First-principles data

fluorinated monoclinic HfO2(001) with 7.6 bridging F per nm², then modified by replacing O with 2 F at 0.9 per nm², recoil ejection of HfF3 from the surface, outward-normal kick to the whole HfF3 group incl. shared ligands, 4 Hf-O and 3 F-Hf bonds to the surface, Hf 2.30 Å below the highest atom, 1.06 nm² cell, 0 K, one trajectory, 23.94 eV recoil, departing fragment = kicked atoms plus ligands that stayed on them, minus any that broke away | r2SCAN molecular dynamics (remark: may be off, as the trajectory didn't conserve energy well) | maximum backward pull on the departing fragment 8.94 eV/Å | rise of the departing fragment at the greatest force 0.66 Å
amorphous SiO2 with 4.1 Si-CH3 per nm², recoil ejection of Si(CH3) from the surface, one trajectory at 0 K in a 1.45 nm² cell, Si(CH3) recoiling as a unit along the outward normal with 30.63 eV, with 3 Si-O bonds to the surface and Si 2.25 Å under the highest atom, departing fragment: kicked atoms with clinging ligands, less any broken away | r2SCAN molecular dynamics (remark: a learned potential made the glass) | maximum backward pull on the departing fragment 9.25 eV/Å | rise of the departing fragment at the greatest force 1.35 Å
Br-modified Al(111) (10.9 Br nm⁻² added to the bare surface), recoil ejection of AlBr2 from the surface, one trajectory at 0 K in a 0.83 nm² cell, AlBr2 recoiling as a unit along the outward normal with 1.834 eV, with 2 Al-Br bonds to the surface and Al 2.06 Å under the highest atom, departing fragment: kicked atoms with clinging ligands, less any broken away | r2SCAN molecular dynamics (remark: may be off, as the trajectory didn't conserve energy well) | maximum backward pull on the departing fragment 1.60 eV/Å | rise of the departing fragment at the greatest force 0.68 Å
slab of Si(100)-(2×1) with each dimer atom capped by one H and 1.7 caps per nm² subsequently exchanged for Br, recoil ejection of SiBr from the surface, kick along the outward normal to the group SiBr as a whole, which has 3 Si-Si bonds to the surface and whose Si lies 2.08 Å below the highest atom, 1.18 nm² cell at 0 K, one trajectory after a recoil of 19.06 eV, the departing fragment being the kicked atoms with any ligands that hung on them, less any that have broken away | r2SCAN molecular dynamics | maximum backward pull on the departing fragment 4.59 eV/Å | rise of the departing fragment at the greatest force 1.21 Å
rearranged form of amorphous Al2O3 with OH, then modified (added HCl: 3.6 per nm²), recoil ejection of AlCl(OH2) from the surface, kick along the outward normal to the group AlCl(OH2) as a whole, which has 3 Al-O bonds to the surface and whose Al lies 1.47 Å below the highest atom, 1.11 nm² cell at 0 K, one trajectory after a recoil of 10.38 eV, the departing fragment being the kicked atoms with any ligands that hung on them, less any that have broken away | r2SCAN molecular dynamics (remark: may be off, as the trajectory didn't conserve energy well; a learned potential made the glass) | maximum backward pull on the departing fragment 4.66 eV/Å | rise of the departing fragment at the greatest force 1.03 Å
(100)-oriented Si0.5Ge0.5 (2×1 surface reconstruction, termination of 1 H/dimer atom), recoil ejection of SiH from the surface, kick 50° from the outward normal at a random open azimuth to the group SiH as a whole, which has 3 Si-Ge bonds to the surface and whose Si lies 1.47 Å below the highest atom, 1.22 nm² cell at 0 K, one trajectory after a recoil of 8.626 eV, the departing fragment being the kicked atoms with any ligands that hung on them, less any that have broken away | r2SCAN molecular dynamics | maximum backward pull on the departing fragment 2.58 eV/Å | rise of the departing fragment at the greatest force 0.92 Å